Computed values

Ge3 Si7 [Imm2, no. 44] was studied in PBE, where its unit-cell parameter a equals 3.923 Å, its cell parameter along the b axis equals 19.60 Å, its lattice constant c equals 5.546 Å, its crystal density equals 3.228 g/cc, its mean nearest-neighbour (NN) spacing equals 2.380 Å and its average distance between Ge and its 4 nearest neighbours equals 2.421 Å.
A neutral nickel vacancy defect (site 2 of 4) in Ni7 Sn4 [P-6m2, no. 187] (33-atom cell) was studied in PBE, where its average outward movement of the atoms coordinating the defect site equals 0.000 Å and its displacement d_max of the most displaced host atom equals 0.243 Å.
Within PBE, a (11-20) film of Cd1 Te2 Zn1 (about 9 Å thick ({110} on the underlying cubic axes)) is found to have an ionization energy of 5.23 eV.
Ge1 O4 Sn1 [Cmmm, no. 65] was studied in PBEsol, where its computed largest energy gap near the Fermi level equals 0.930 eV and its computed gap between the highest occupied and lowest unoccupied levels equals 0.930 eV.
A (010) film of titanium monosilicide (about 8 Å thick) was studied in LDA+SOC, where its D(E) averaged from about 0.2 eV below to about 0.2 eV above E_F equals 0.893 states/eV per atom.
Mg2 Te5 Zn3 [R3m, no. 160] was studied in r2SCAN+D4, where its volume equals 30.2 Å³ per atom.
The (11-20) surface plane of cesium hexafluoroarsenate [R-3, no. 148] (11.1 Å film) was studied in HSE06@PBE, where its electron affinity (EA) equals 2.86 eV.
Within PBE, the (100) surface plane of magnesium metasilicate [C2/m, no. 12] (18.9 Å film) is found to have an electron affinity (EA) of 3.31 eV.